Computed values

Ir1 Mn1 Mo1 Ta1 (P-43m, no. 215) / rVV10 / net magnetization: 0.74 Bohr magnetons per atom
Ag2 Cu1 Fr1 Se2 (C2/m, no. 12) / r²SCAN / enthalpy of formation: -0.51 eV/atom
Zn2HgTe3 (P1) / PET-OMat-S (machine-learned potential) / G<sub>H</sub>: 17.72 GPa / E<sub>Hill</sub>: 45.90 GPa / Poisson's ratio (Voigt–Reuss–Hill average): 0.295 / polycrystalline longitudinal elastic wave velocity v<sub>l</sub>: 2.973 km s⁻¹ / polycrystalline transverse sound velocity: 1.603 km s⁻¹ / θ<sub>D</sub> from the mean sound velocity: 174.1 K
MgCdHg2S4 (Pmm2) / PET-OMAD-S (machine-learned potential) / bulk modulus: 58 GPa
niobium(IV) sulfide (R-3m, no. 166), +4.5% uniaxial strain along [1-100] / r²SCAN+D3(BJ) / average volume per atom: 20.4 Å³/atom
Nb2 O6 Pb1 (C2/c, no. 15) / MACE-MPA-0 (machine-learned potential) / bulk modulus: 82 GPa
dilead trioxide (R-3, no. 148) / vdW-DF3-opt2 / computed E<sub>g</sub> (direct): 1.553 eV
Ag1 Mg3 Nb6 (Amm2, no. 38) / LDA (remark: doubtful: it includes the strain energy of another functional's geometry) / enthalpy of formation: 0.14 eV/atom
Au4 Co1 Ru4 (I4/mmm, no. 139), -1.2% biaxial strain in the (100) plane / GGA-PBEsol / average volume per atom: 14.6 Å³/atom
silver antimony disulfide (I4<sub>1</sub>/amd, no. 141) / r²SCAN / enthalpy of formation: -0.19 eV/atom [measured: AgSbS2 (phase not stated): formation enthalpy -103 kJ/mol (298 K, EMF)]
SnGeSe2 (C2) / SCAN+rVV10 / enthalpy of formation: -0.27 eV/atom
Be1 Hg1 Se5 Zn3 (C2, no. 5), C2 order with 50% unlike pairs / PET-OMat-S (machine-learned potential) / polycrystalline transverse sound velocity: 2.150 km s⁻¹ / θ<sub>D</sub> from the mean sound velocity: 249.4 K
C4 Cr4 U1 (I4/m, no. 87) / mBEEF (remark: doubtful: it includes the strain energy of another functional's geometry) / enthalpy of formation: 0.06 eV/atom
PtNi4 (I4/m), +2.4% biaxial strain in the (001) plane, other dimensions held / PBEsol+SOC / net magnetization: 0.57 Bohr magnetons per atom
Ge5 Se7 (C2/m, no. 12) / WC (remark: doubtful) / electronic density of states near the Fermi level (within about 0.4 eV): 0.295 states/eV per atom
Ba2LaTaO6 (R-3), -0.75% uniaxial strain along [1-100] / BEEF-vdW / strain-induced change in total energy: -0.422 meV/atom / tension-positive uniaxial stress: 0.138 GPa
MgCdZn2O4 (Pm) / WC / computed energy gap: 0.75 eV
Ag4 Ni7 (C2/m, no. 12) / r²SCAN / average volume per atom: 13.0 Å³/atom
Cd1 V8 (I4/mmm, no. 139) / GGA-PBEsol / electronic density of states near the Fermi level (within about 0.2 eV): 1.298 states/eV per atom
Co6PdNi (Pmm2) / GGA-PBEsol / average volume per atom: 11.0 Å³/atom
Sr2Au6Ge (Fm-3m) / PET-MAD-S 1.6 (machine-learned potential) / G<sub>H</sub>: 6.00 GPa / E<sub>Hill</sub>: 17.53 GPa / C<sub>11</sub>: 107.0 GPa / C<sub>12</sub>: 56.12 GPa / C<sub>44</sub>: 0.82 GPa / Poisson's ratio (Voigt–Reuss–Hill average): 0.460
delafossite copper(I) gallium oxide (R-3m, no. 166), +0.75% uniaxial strain along [11-20] / GGA-PBEsol / strain-induced change in total energy: 0.319 meV/atom / tension-positive uniaxial stress: 1.472 GPa
Be1 Cu2 Si1 Te4 (I-42m, no. 121) / SCAN0 / computed energy gap: 1.71 eV
Ag2 Au1 Ni1 (P4/mmm, no. 123), at 1.5 GPa / HSE / average volume per atom: 15.6 Å³/atom